Simulation summary

Calculations on GdTa2Ge (Cmcm) with DFT (r2SCAN) yield a net magnetic moment of 1.93 μB/atom.

Calculations on VTcI6 (Pmn21) with r²SCAN+rVV10 yield a net magnetic moment of 0.00 μB/atom.

Calculations on defect chalcopyrite CdAl2Te4 (I-4) with DFT (r2SCAN) yield a net magnetic moment of 0.00 μB/atom.

Calculations on Mg2Mn2Ta2O9 (P-3c1) with r²SCAN+U yield a net magnetic moment of 0.00 μB/atom.

With r²SCAN+U+rVV10, we obtain for K2MnBr6 (I4/m) a net magnetic moment of 0.33 μB/atom.

With DFT-PBEsol, we obtain for Sr2Cu2O5 (P2/m) a net magnetic moment of 0.00 μB/atom.

Calculations on GdBiO4 (I41/a) with r²SCAN+rVV10 yield a net magnetic moment of 0.00 μB/atom.

With r²SCAN+rVV10, we obtain for RbTbS2 (I4/mcm) (remark: 4f moments left out) a net magnetic moment of 0.00 μB/atom.

Calculations on LiSrBi (P63/mmc) with DFT-PBE yield a net magnetic moment of 0.00 μB/atom.

With DFT-PBE, we obtain for VRe3 (Pm-3n) a net magnetic moment of 0.00 μB/atom.

With DFT (r2SCAN), we obtain for V2Pt (I4/mmm) a net magnetic moment of 0.00 μB/atom.

With r²SCAN+rVV10, we obtain for FeI3 (P63/mcm) a net magnetic moment of 0.00 μB/atom.